Computed values

With HSE06 on r²SCAN geometries, we obtain for an In atom (bonded to 6 O; 3.48 Å from the defect) at an O vacancy holding one H (charge -1; as H on metal; the missing O was bonded to 2 In and 1 Zn; nearest metals In at 1.8 Å, In at 1.8 Å, Zn at 2.0 Å, Ga at 3.0 Å and Ga at 3.4 Å) in amorphous InGaZnO4 (cooled at 3 K/ps) (remark: such values missed their lab check, which had only other elements; a learned potential made the glass; metals trap two of the electrons, and in HSE06 such forms are almost never as stable as charge +1) an indium-115 quadrupolar coupling C_Q of -150 MHz.